Simulation summary

[r2SCAN+rVV10//rev-vdW-DF2] reaction H2* → 2 H* on Ru(0001) precovered with 1.3 PhEt per nm², 1.59 nm² cell, PhEt: ethylbenzene (remark: the same calculation in rev-vdW-DF2 missed its lab check on clean surfaces' barriers; the clean surface's cell may differ in width): transition-state destabilisation relative to the clean surface, both energies referenced to the gas (positive = less stable) = 0.06 eV
[transition-state theory on HSE06-D3(BJ)//r2SCAN+rVV10] a-HfO₂ with a surface OH coverage of 6.7 per nm², reaction [C4H10O3Si]H* + HfCp(NMe2)3 → [C4H10O3Si]Hf(C5H5)(NMe2)2* + HNMe2 (HfCp(NMe2)3 = (cyclopentadienyl)tris(dimethylamido)hafnium) at a full inhibitor layer of butyltrihydroxysilane (bound by Si(nBu)(OH)3 + OH* → SiC4H11O3* + H2O; 4.2 per nm²), cell footprint 1.19 nm², gas pressure set to 10 Pa (remark: not checked against measurements; from a constrained structure, not a true saddle; one patch of a glass that a learned potential made; the reference layer relaxed to a lower form; the separated products may be too high; with estimated vibrations): log10 of net reaction events per site per second at 150 °C, disregarding competing reactions = -6.2, log10 of net reaction events per site per second at 250 °C, disregarding competing reactions = -6.4, log10 of net reaction events per site per second at 350 °C, disregarding competing reactions = -6.5
[r2SCAN-D4//ωB97X-D3(BJ)] gas-phase dissociative ionization e⁻ + La(OMe)2 → La(OMe) + OCH3⁺ (rearranged) + 2 e⁻ (remark: not checked against measurements): thermochemical threshold at 0 K = 11.94 eV
[r2SCAN+rVV10] NH₃ adsorbate on a substrate-free WS₂ monolayer, adsorbed as the whole molecule, 0.72 per square nanometre (remark: not checked against measurements): adsorbate binding energy Eb (more negative = stronger binding) = -0.16 eV
[DFT (r2SCAN)] Ga-Zn-O in the amorphous phase (Ga:Zn at. ratio 2:1), O atom (bonded to 2 Ga and 1 Zn; 3.79 Å from the defect) at interstitial H (charge +1; as a hydroxyl; nearest metals Ga at 2.4 Å, Ga at 2.5 Å, Zn at 2.8 Å, Zn at 2.9 Å and Zn at 3.3 Å) (remark: such values missed their lab check; a learned potential made the glass; includes a lasting rearrangement of the glass; the sign means little, as η is near 1): nuclear quadrupole coupling constant C_Q of ¹⁷O = 4.85 MHz, quadrupolar asymmetry parameter ηQ = 0.91
[rev-vdW-DF2] BF(ads) → B(ads) + F(ads) on Mo(110) with 23.2 B atoms per nm² preadsorbed, supercell area of 1.12 nm² (remark: this method missed its lab check on clean surfaces' barriers; the barrier may be too high, as the path starts above the reactants' lowest state): forward activation barrier from the adsorbed reactant = 1.36 eV, reverse reaction barrier with respect to separately adsorbed products = 1.42 eV, transition-state destabilisation relative to the clean surface, both energies referenced to the gas (positive = less stable) = -0.42 eV
[DD-r2SCAN] β-Si₃N₄ in P6₃/m, Oᵢ center, ground-state structure at each charge state q (remark: not checked against measurements): V_rel (q = 0) = 2.4 Å3, biaxial strain coefficient of the formation energy, (001) plane, tensile strain positive, charge state q = 0 = -42 meV/%, minimum ∂E_form/∂ε over orientations, uniaxial tension along [100] with lateral relaxation, charge state 0 = -79 meV/%, strain derivative of the defect formation energy for uniaxial stress along [100] (tensile strain positive), charge state 0, maximum over defect orientations = 38 meV/%
[HSE06 on r2SCAN geometries] hexagonal SiC in P6₃mc, Ni_Si at the C-core 30° Shockley partial in the basal plane, 4H polytype, Burgers vector 1/3⟨1-100⟩, line along ⟨11-20⟩, glide plane (0001), core structure: glide set, with its core atoms paired along the line, one defect per 12.3 Å of line (remark: the same calculation in r2SCAN missed its lab check in Si): segregation energy to the dislocation with EF at VBM + 0.46 eV, sign chosen so that positive means attraction = 1.61 eV, segregation energy to the dislocation with EF at VBM + 2.39 eV, sign chosen so that positive means attraction = 1.14 eV